Computed values

formula, symmetry, method, electronic density of states at the Fermi level N(EF) [per eV per atom]
triclinic CsNiTc2O8, P-1, r2SCAN+U, 0.38
monoclinic Au4Zn5, C2/m, r2SCAN, 0.25
rhombohedral Ag6ZnGa8, R-3, r2SCAN, 0.29
monoclinic VMo2Te6, C2/m, r2SCAN+rVV10, 0.37
ScGaSi, C2/m, r2SCAN, 0.28
monoclinic Ba8PdIn2, C2/m, r2SCAN, 0.42
La4SiPSe2, P2/m, r2SCAN+rVV10, 0.27
tetragonal CaY2Ga2, P4/mbm, r2SCAN, 0.59
tetragonal La2NiPt3Sn4, P-4m2, r2SCAN, 0.57
rhombohedral ScCr2HfS6, R3, r2SCAN, 0.34
rhombohedral HfNi4Al3, R-3m, r2SCAN, 0.53
Ca2Rh3PtGe4, P-4m2, r2SCAN, 0.57